Calculated properties

- ZnO (space group P6_3mc, #186): r2SCAN with HSE06 band edges Fermi-level limit for hole doping measured upward from the top of the valence band 0.01 eV, n-type Fermi-level limit below the conduction band edge -2.00 eV
- Bi2GeO5 (space group Cmc21), Pb on Bi's site, in the growth that favours it most: r2SCAN with HSE06 band edges (remark: further charges may be stable) E_f(q = +1, EF = E_VBM) -0.01 eV, E_f(q = -1, EF = E_VBM) 2.32 eV
- c-Zr3N4 (space group I-43d, #220), native N interstitial, in equilibrium with the phases into which the crystal would decompose: r2SCAN with HSE06 band edges (remark: further charges may be stable) formation energy (EF = Eg/2) 3.67 eV
- CdHF13As2 (space group P2_1/c, #14), vacancy on the F sublattice, site 4e at 0.35 0.72 0.16: r2SCAN with HSE06 band edges (remark: From another starting structure this defect rearranged the whole cell, so a lower form exists, its energies are upper limits, and its levels may be wrong) trap level Et − Ev (1+/0) 4.37 eV, trap depth Ec − Et (1+/0) 2.62 eV, trap level Et − Ev (0/1-) 4.81 eV, trap depth Ec − Et (0/1-) 2.18 eV
- Al2O3 (space group Pbcn), Mn on Al's site: r2SCAN with HSE06 band edges (remark: further charges may be stable) zero-phonon line for hole capture in charge state -1 4.13 eV, Franck-Condon shift dFC for capture of a hole by a center of charge -1 1.42 eV, average phonon energy for hole capture in charge state -1 71 meV, lower limit on the Huang–Rhys factor for hole capture by a center of charge -1 20.1, classical NMP hole-capture barrier (initial charge state -1) 1.29 eV, photoluminescence peak energy for radiative recombination of a valence-band hole with the defect in charge state -1 2.71 eV
- Ag5SiO4 (100) (space group Pnnm, #58), terminated by 2 Ag, with Ag2O beneath: r²SCAN work function 4.70 eV
- Cd3O2S (space group Cc, #9), N incorporated on the O sublattice, site 4a at 0.41 0.26 0.64, in the growth that favours it most: r2SCAN with HSE06 band edges (remark: further charges may be stable) E_f(q = +1, EF = E_VBM) 3.05 eV, E_f(q = 0, EF = E_VBM) 2.94 eV, E_f(q = -1, EF = E_VBM) 4.18 eV
- ordered PtSe0.5S1.5 (space group C2/m, #12): r2SCAN+rVV10 ionisation energy I of the free-standing layer 6.38 eV, monolayer electron affinity 4.56 eV, out-of-plane distance between a layer's outermost nuclei 2.93 Å, monolayer strain on release from the crystal -0.2 %, bulk layer spacing d 5.64 Å, min. interlayer contact length 3.56 Å